Simulation summary

We ran PET-OMat-S (machine-learned potential) on InAlP2 (P-4m2) and found that its mixing enthalpy with respect to F-43m AlP and F-43m InP is 10.44 meV atom⁻¹.

When Cu substituting for Zn in rutile ZnF2 (P42/mnm) (1 in 8) is calculated with r2SCAN, the total spin moment per cell is 1 μB and the highest spin moment of any atom is 0.789 μB.

We ran WC on a sheet of SbTaSe4 and found that its computed energy band gap is 0.00 eV.

When a free-standing 2D crystal of TiS2 (P63/mmc) (4 layers) is calculated with r2SCAN, the IP is 6.52 eV.

We ran optB86b-vdW on a sheet of VNbAs2Br2 and found that its average DOS within approximately ±0.4 eV of the Fermi level is 0.680 states/eV per atom, its electron spin polarization in an energy window around EF is -8.81 % and its highest spin moment of any atom is 0.662 μB.

When a (100)-oriented Mg2HgSeTe2 surface (Imm2) (9.0 Å film) is calculated with PBEsol, the mean nearest-neighbour (NN) spacing is 2.668 Å, the extent of the slab's atomic coordinates along the surface normal is 7.191 Å and the shortest nearest-neighbor distance is 2.556 Å.

We ran HSE06@PBE on ZnSnSe2 (R3m) and found that its computed energy band gap is 0.75 eV.

We ran PBE0@PBE on a (100)-oriented Al3Ga2P3As2 surface (Imm2) (4.0 Å film) and found that its computed energy band gap is 3.42 eV.

We ran PBEsol on the As_Sn defect in SnIn3Au2 (R3m) (1 in 4) and found that its average DOS within approximately ±0.4 eV of the Fermi level is 0.350 states/eV per atom.

When the neutral H_i defect in rutile IrO2 (under +0.75% of biaxial strain in the (001) plane, 24-atom cell) is calculated with PBEsol, the max. displacement of host atoms is 0.302 Å.

We ran LDA on InScYN3 (C2/m) and found that its formation enthalpy is -1.47 eV/atom.

When the (100) surface of InGaAl2N4 (I-4) (11.4 Å film) is calculated with HSEsol, the IP is 5.31 eV.

When the Bi_Si defect (site 1 of 4) in TiZrHf2Si4 (Pm) (1 in 16) is calculated with r2SCAN, the average DOS within approximately ±0.4 eV of the Fermi level is 0.319 states/eV per atom.

When a (010)-oriented Sb2STe2 surface (C2/m) (4.1 Å film) is calculated with PET-OMat-S (machine-learned potential) (remark: doubtful: the cells may differ in a second way, such as a distortion that only some of them made, so their differences needn't come from the stated change), the specific surface energy is 0.08 J/m².

We ran PBEsol on the Al_Ge defect in GeSi4 (Cm) (1 in 6) and found that its unit-cell parameter a is 6.696 Å, its b lattice parameter is 19.42 Å, its length of lattice vector c is 3.870 Å, its mean distance between the dopant and its 4 nearest neighbours is 2.429 Å and its relative variation of the volume per atom is 0.503 %.

When the neutral V_Mn defect in MnLiAs (P4/nmm) (24-atom cell, from the pure elements) is calculated with r2SCAN (remark: doubtful: it includes the strain energy of another functional's geometry), the E_form is 2.15 eV.

When the (100) surface of ZnSiO3 (C2/m) (5.9 Å film) is calculated with LDA, the specific surface energy is 0.96 J/m².

We ran r2SCAN+D3(BJ) on Sb substituting for S (site 2 of 2) in MoSeS (P-3m1) (1 in 12) and found that its unit-cell parameter a is 3.251 Å, its mean distance between the dopant and its 3 nearest neighbours is 2.749 Å and its relative variation of the volume per atom is 1.300 %.

We ran PW91 on the Si_Sb defect (next to 6 Se) in a sheet of Sb2Se2Te (under -1.6% of biaxial strain in its plane, 25% Si) (remark: doubtful) and found that its work function Φ is 4.83 eV.

We ran PW91 on HfSeTe (P3m1) (remark: doubtful: it includes the strain energy of another functional's geometry) and found that its formation enthalpy is -1.07 eV/atom.

We ran PBE on a free-standing 2D crystal of Pt4Se3STe4 (remark: doubtful) and found that its IP is 5.73 eV.

When Ga2AsSb (Cm) is calculated with AM05, the average DOS within approximately ±0.4 eV of the Fermi level is 0.043 states/eV per atom.

When the neutral P_In defect in wurtzite InP (P63mc) (36-atom cell, P-rich) is calculated with PBEsol, the E_form is 1.73 eV.

We ran PBEsol on Hg4MgS5 (I-4m2) and found that its frequency of the lowest Γ-point optical mode (negative values denote imaginary frequencies) is 22.44 cm^-1.

When CoNiAl (P3m1) is calculated with PBE (remark: doubtful: it includes the strain energy of another functional's geometry), the formation enthalpy is -0.14 eV/atom.

When a slab cut parallel to the (010) plane of CaSb2 (about 9 Å thick, with Cd for the outermost Ca) is calculated with PBEsol, the work function Φ is 4.30 eV.

We ran revPBE on AgRbC2N2 (R-3) and found that its atomic volume is 29.6 A^3/atom.

When the Mo_Ta defect in VNbTaN3 (R3) (1 in 4) is calculated with PBE, the substitution energy E_sub is 1.26 eV.

When a (111)-oriented antifluorite SnMg2 surface (Fm-3m) (3.9 Å film) is calculated with PBEsol, the computed energy band gap is 0.33 eV. When bulk SnMg2 (C1, Fm-3m) is measured, the band gap is 0.33 eV.

When a (11-20)-oriented NiAs-type CrSb surface (8.0 Å film) is calculated with r2SCAN (remark: doubtful: it includes the strain energy of another functional's geometry), the specific surface energy is 1.05 J/m².

When the (101) surface of LaMn2Si2 (I4/mmm) (11.1 Å film) is calculated with PBE, the work function Φ is 4.38 eV.

We ran HSE06@PBE on the (101) surface of Bi2O2Se (I4/mmm) (7.4 Å film) and found that its electron affinity (EA) is 2.75 eV.